Simulation summary

gaseous Mn(MeCp)(CO)2, name: dicarbonyl(methylcyclopentadienyl)manganese by binary-encounter-Bethe (BEB) theory on Hartree-Fock orbitals with an ωB97M-V threshold (remark: not checked against measurements; Hartree-Fock's electronic state may differ from DFT's; a ground state's spin is unsure) → total electron-impact ionization cross section at 50 eV 18.3 Å², total electron-impact ionization cross section at 70 eV 20.1 Å², total electron-impact ionization cross section at 100 eV 20.2 Å², total electron-impact ionization cross section at 200 eV 16.9 Å², total electron-impact ionization cross section at 500 eV 10.4 Å², total electron-impact ionization cross section at 1000 eV 6.43 Å²
ZrCl4 on the fully Si–Cl terminated Si(111) surface, molecular adsorption, coverage 0.87 nm⁻² by r2SCAN+rVV10 (remark: not checked against measurements) → electronic adsorption energy ΔE_ads, exothermic negative -0.34 eV
Ca-substituted polar orthorhombic Hf0.5Zr0.5O2 with Ca on 3.12% of cation sites and 1.56% of the O sites vacant to compensate it, (001) thin film, in-plane biaxial strain +2%, one Zr16Hf15CaO63 quasirandom supercell, homogeneous ferroelectric switching along the Pbcm path in which O²⁻ penetrates the cation planes by r2SCAN (remark: the same calculation in r2SCAN+rVV10 missed its lab check; real films switch at far lower fields) → homogeneous-switching coercive field from the path's steepest slope, forward 17.2 MV/cm, intrinsic Ec from the steepest slope of the path (backward) 17.2 MV/cm
the reaction CH2CH(CH2)O* + O* → CH2CH(CH)O* + OH* on Mo(321) by harmonic transition-state theory on rev-vdW-DF2 (remark: this method missed its lab check on barriers) → log10 of the forward reaction rate per site in s⁻¹ at unit coverages and 200 °C -4.8, log10 of the forward reaction rate per site in s⁻¹ at unit coverages and 300 °C -1.7, log10 of the forward reaction rate per site in s⁻¹ at unit coverages and 400 °C 0.5, 300 °C reverse rate constant per site at unit coverages, log10(k/s⁻¹) 3.1
slab model of the orthorhombic Pbcn HfO2 (011) surface (free-standing, 3 cation layers), bare slab, Miller indices for a 4.9 × 5.7 × 5.2 Å cell by one-shot HSE06 on r2SCAN+rVV10 orbitals and geometries (remark: not checked against measurements; the film left that phase as it relaxed, and what it became depends on the search; the k-mesh can miss a band edge) → VBM depth below the mean vacuum level of the two faces 8.65 eV, Eea averaged over the two sides 3.04 eV, calculated band gap (counting any surface states) 5.61 eV
bare TiN(100), HfCl4 adsorbed on a full inhibitor layer of acetylacetone (enol) (bound by Hacac → C5H7O2* + ½ H2; 3.4 per nm²), 1.78 nm² cell, gas at 10 Pa by transition-state theory on optB88-vdW//r2SCAN+rVV10 (remark: not checked against measurements; with estimated vibrations) → log10 of the fractional coverage of physisorbed or chemisorbed intact molecules in equilibrium with the gas at 250 °C, not counting reactions -8.6
indium zinc oxide (amorphous, 1 In per 3 Zn), Zn atom (bonded to 4 O; 2.53 Å from the defect) at interstitial H (charge -1; as a hydroxyl; nearest metals Zn at 2.3 Å, Zn at 2.5 Å, Zn at 2.6 Å, In at 2.7 Å and Zn at 3.0 Å) by r2SCAN (remark: such values missed their lab check; a learned potential made the glass; it may ionize in a larger cell; metals trap two of the electrons, and in HSE06 such forms are almost never as stable as charge +1) → electric quadrupole interaction constant C_Q(⁶⁷Zn) 20.9 MHz, quadrupolar asymmetry 0.30
cubic Ta (tantalum) [Im-3m], Ni_Ta defect by PBEsol on r2SCAN geometries (remark: not checked against measurements) → Ni defect formation energy (reference: elemental bulk Ni) 0.08 eV
methylated a-SiO2 (SiOCH model) with 2.8 Si-CH3 and 1.4 OH per nm², tetraisopropoxohafnium adsorbed, surface cell area 1.45 nm² by transition-state theory on ωB97M-V//r2SCAN+rVV10 (remark: not checked against measurements; one patch of a glass that a learned potential made; the slab may have a lower form) → kB T² d ln k_des/dT for molecular desorption at 250 °C 1.43 eV, 150 °C rate constant for desorption as the intact molecule, as log10(k/s⁻¹) 4.9, 250 °C rate constant for desorption as the intact molecule, as log10(k/s⁻¹) 8.2, 350 °C rate constant for desorption as the intact molecule, as log10(k/s⁻¹) 10.4, 450 °C rate constant for desorption as the intact molecule, as log10(k/s⁻¹) 12.0
B3 aluminum phosphide, Cu_i defect, defect charge of +1 by HSE06 (partly with r2SCAN force constants) + T-matrix (remark: not checked against measurements; the defect's scattering is probably a little low; a weak resonance can come from the cell's size) → resonance frequency for phonon scattering 2.5 THz
bare W(110), reaction HfCp(NMe2)3 → C11H22HfN3* + H* (by C-H scission; HfCp(NMe2)3 = (cyclopentadienyl)tris(dimethylamido)hafnium) at a full inhibitor layer of 2,2,6,6-tetramethyl-3,5-heptanedione (enol) (bound by Hthd → C11H19O2* + ½ H2; 1.3 per nm²), 1.48 nm² cell by r2SCAN+rVV10 → transition-state Bader charge of the reacting W atom 0.11 e, transition-state Bader charge of the reacting C atom 0.50 e, transition-state Bader charge of the reacting H atom -0.35 e
gas-phase formation of Sn(SiH3)(CH3)3 and CH4 from Sn(CH3)4 and SiH4 by silylation by ωB97X-D3(BJ) → d(Sn-C) for the reacting bond of reactant 1 2.14 angstrom, Mayer bond index for the Sn-C bond that reacts in the first reactant 1.02, atomic charge of Sn in the first reactant from Hirshfeld population analysis 0.52 e, R_H–Si (reacting bond in reactant 2) 1.48 angstrom, H–Si Mayer bond order in the second reactant (reacting bond) 0.96
the reaction chd* → cyclo[CH2CHCHCHCHCH]* + H* on Ru(10-15), chd: 1,3-cyclohexadiene by harmonic transition-state theory on r2SCAN+rVV10//rev-vdW-DF2 (remark: the same calculation in rev-vdW-DF2 missed its lab check on barriers) → log₁₀ of the forward rate constant kf (s⁻¹) at 200 °C 11.4, log₁₀ of the forward rate constant kf (s⁻¹) at 300 °C 11.6, log₁₀ of the forward rate constant kf (s⁻¹) at 400 °C 11.8, 300 °C reverse rate constant per site at unit coverages, log10(k/s⁻¹) 6.1, log10 of the reactive sticking coefficient at 300 °C 0.0
adlayer of Cp on Sc/Si-terminated ScSi(010) (axes c < a < b), supercell area of 1.6 nm² by rev-vdW-DF2 (remark: a forced packing, past saturation; lies above a mixture of thinner and denser layers in rev-vdW-DF2) → Φ(θ = 5.0 nm⁻²) 4.59 eV, average Bader charge per adsorbate at a coverage of 5.0 nm⁻² -0.63 e
reaction Me-amd* → CH3NC(CH2)NCH3* + H* on Si-terminated MnP-type RhSi(011) (axes b < a < c), Me-amd: N,N'-dimethylacetamidinate by RPBE//rev-vdW-DF2 (remark: not checked against measurements) → reaction energy at infinite separation of the adsorbed species 1.05 eV
monoclinic AlCu [C2/m], exchange of a host Al atom with a neighboring Al vacancy, Al(4i) → equivalent Al(4i), d = 2.9 Å, jump vector (0.25, 0, 0.01) in units of a, b, c, β = 125°, nearest neighbor Cu at 2.50 Å by PBEsol + a wind-force scattering model (remark: the same calculation in r2SCAN missed its lab check) → wind effective valence times resistivity, K, with the current parallel to the atomic jump (negative sign for a wind force along the electron flow) -60 μΩ·cm
zinc blende AlN co-doped with 4.17% Zn and 4.17% Si on the cation sites, zero stress, one Al44Zn2Si2N48 special quasirandom structure (SQS) by r2SCAN (remark: not checked against measurements) → lattice constant a 4.370 angstrom
Si0.5Ge0.5(100)-(2×1), with one H on each dimer atom, O atom (in C2H5O; bonded to C, and to Si of the surface) of reacted MeCHO (turned into C2H5O (with H from the slab, on Si)), coverage 0.82 per nm² by r2SCAN ΔSCF on r2SCAN+rVV10 geometries (remark: one random arrangement of the alloy; other products may be lower) → O 1s BE (vs. E_vac of the adsorbate-free surface, one-point calibration to experiment) 536.22 eV
amorphous mixed oxide of indium, gallium and zinc in the atomic proportions 3:1:1, H atom (of a hydroxyl; nearest O at 0.990 and 1.78 Å; its O has In at 2.14 Å (which has 4 O), In at 2.25 Å (6 O), In at 2.40 Å (6 O)) at interstitial H (charge +1; as a hydroxyl; nearest metals In at 2.6 Å, In at 2.7 Å, In at 2.8 Å, Ga at 2.8 Å and In at 3.0 Å) by LAK on r2SCAN geometries (remark: such values missed their lab check, which had only other elements; a learned potential made the glass) → NQCC C_Q for ²H 0.219 MHz, quadrupolar asymmetry 0.04
one Cu solute atom at a substitutional site 4.0 Å under the FM Co(0001) surface by BEEF-vdW on rescaled rev-vdW-DF2 geometries (remark: the same calculation in rev-vdW-DF2 missed its lab check on pure metals) → Cu-for-Co substitutional energy E_subst (reference states: pure solid Cu, pure ferromagnetic solid Co) 0.47 eV
hexagonal Os (osmium) [P63/mmc], H_i defect, at 1 bar H2, assuming no compound formation by RPBE on rescaled r2SCAN geometries → log10 of the hydrogen solubility (atoms per host atom) at 100 °C -17.1, log10 of the hydrogen solubility (atoms per host atom) at 400 °C -11.0, log10 of the hydrogen solubility (atoms per host atom) at 800 °C -8.1
atomic F adsorbed on amorphous InGaZnO4 with 6.9 OH per nm², coverage 0.86 per nm² by rev-vdW-DF2//r2SCAN+rVV10 (remark: not checked against measurements; one small patch, and a learned potential made the glass; the surface is metastable, as it has a lower form) → electronic adsorption energy ΔE_ads, exothermic negative -2.65 eV, Ead referenced to 0.5 F2 -1.48 eV
a free-standing (100) film of 6 cation layers cut from brookite (Pbca) TiO2, indexed on a 9.2 × 5.4 × 5.1 Å cell, with 1 × (O replaced by 2 Cl) on each face per 28 Å² cell by r2SCAN+rVV10 (remark: not checked against measurements) → mean Bader charge of the cations in cation layer 1, counted inward from the surface and averaged over the two faces 2.22 e, mean Bader charge of the cations in cation layer 2, counted inward from the surface and averaged over the two faces 2.35 e, mean Bader charge of the cations in cation layer 3, counted inward from the surface and averaged over the two faces 2.35 e
reaction cyclo[CH2CH2CH2CHCHCH]* → chd* + H* on Ru/Si-terminated CsCl-type RuSi(110), chd: 1,3-cyclohexadiene by harmonic transition-state theory on RPBE//rev-vdW-DF2 → log₁₀ of the forward rate constant kf (s⁻¹) at 200 °C 4.5, log₁₀ of the forward rate constant kf (s⁻¹) at 300 °C 6.0, log₁₀ of the forward rate constant kf (s⁻¹) at 400 °C 7.0, 300 °C reverse rate constant per site at unit coverages, log10(k/s⁻¹) 6.1